formula	symmetry	case	method	remark	surface energy σ [J m-2]
orthorhombic tantalum monoboride(130) slab	Cmcm, #63	-	DFT (PBE)	-	3.48
orthorhombic zinc hydroxide(011) slab	P2$_1$2$_1$2$_1$, #19	-	r2SCAN+rVV10	-	0.73
tetragonal LaRu$_2$Si$_2$(001) slab	I4/mmm, #139	same facet, different termination	r2SCAN meta-GGA	-	1.46
B2 ScPd(111) slab	-	-	r2SCAN+rVV10	-	1.69
Li2SrO2	P-3m1	(01-13) surface	r2SCAN meta-GGA	-	0.49
hexagonal BaPdZn(0001) slab	P6$_3$/mmc, #194	-	r2SCAN meta-GGA	-	0.75
rock salt scandium nitride(100) slab	Fm$\bar{3}$m, #225	-	r2SCAN meta-GGA	-	1.36
K2Pt7	R-3m	(0001) surface, another cut	r2SCAN meta-GGA	-	0.92
rhombohedral LiZr$_4$Se$_5$(0001) slab	R3m, #160	same facet, different termination	r2SCAN meta-GGA	-	0.80
monoclinic HgCr$_2$O$_7$(010) slab	C2, #5	without spin polarization	r2SCAN+rVV10	may be polar	0.45
tetragonal BaPt$_2$Si$_2$(001) slab	I4/mmm, #139	same facet, different termination	r2SCAN meta-GGA	-	0.91
tetragonal BaPtHg(100) slab	P4/nmm, #129	-	r2SCAN meta-GGA	-	0.54
cubic LiPt$_2$(111) slab	Fd$\bar{3}$m, #227	same facet, different termination	DFT (PBE)	-	1.16
trigonal MgBe$_2$N$_2$(0001) slab	P$\bar{3}$m1, #164	-	r2SCAN+rVV10	-	1.67
IrAuBe2	Fm-3m	(111) surface, another cut	DFT (PBE)	-	1.51
CsCuH2S2	P21/c	(10-1) surface	r2SCAN+rVV10	-	0.11
monoclinic Sr$_2$InN(001) slab	Pm, #6	-	r2SCAN+rVV10	-	0.72
TiNiSb	F-43m	(331) surface, no spin	r2SCAN+rVV10	-	1.46
hexagonal SrLa$_2$Au$_3$Si$_3$(10$\bar{1}$2) slab	P$\bar{6}$m2, #187	-	DFT (PBE)	-	1.06
rhombohedral Er$_3$Pt$_4$(10$\bar{1}$0) slab	R$\bar{3}$, #148	-	r2SCAN meta-GGA	-	1.36
tetragonal LaCu$_2$B$_2$C(110) slab	I4/mmm, #139	-	r2SCAN meta-GGA	-	1.20
cubic thallium monoselenide(110) slab	Fm$\bar{3}$m, #225	-	DFT (PBE)	-	0.22
orthorhombic ErPt(111) slab	Cmcm, #63	-	r2SCAN meta-GGA	-	1.18
cubic CaScRh$_2$(111) slab	Fm$\bar{3}$m, #225	-	DFT (PBE)	-	1.35